Calculated properties

DD-PBE0 on HSE06 geometries gives a defect pair of a N-for-O substitution and a Ta-for-Hf substitution in monoclinic HfO2 (charge -1, spin 1/2, on the O site with 4 Hf at a mean 2.20 Å, about C1 symmetry, nucleus: Hf with 6 O at 2.06 to 2.26 Å and 1 N at 2.11 Å, 3.48 Å from the atom with the most spin) a site spin magnetisation (Voronoi-cell integration) of 0.010 electrons.
HSE predicts that a defect pair of a Sc-for-Si substitution and a native C interstitial in 4H-SiC (4H polytype, charge -2, spin 1/2, on the quasi-cubic site of Si, about Cs symmetry, nucleus: Si with 4 C at 1.73 to 1.88 Å, 1.73 Å from the atom with the most spin, mean of 2 alike) has a site spin magnetisation (Voronoi-cell integration) of 0.025 electrons, a net s-electron spin within the atom's projector augmented-wave sphere of -0.001 electrons, a p contribution to the site's PAW-sphere spin magnetisation of -0.001 electrons and a d-orbital spin population in the atom's PAW sphere of 0.011 electrons.